[DFT (PBEsol)] Mg2Zn4SbAs3 (Cm): As–neighbour distance averaged over the 7 closest atoms = 2.670 Å, Sb–neighbour distance averaged over the 7 closest atoms = 2.784 Å
[HSE06 hybrid DFT] Li2Zn2AsP (Cm): As–neighbour distance averaged over the 7 closest atoms = 2.571 Å, P–neighbour distance averaged over the 7 closest atoms = 2.509 Å
[r2SCAN meta-GGA] ordered Rh₃As₀.₅P₁.₅ (Fmm2): As–neighbour distance averaged over the 7 closest atoms = 2.483 Å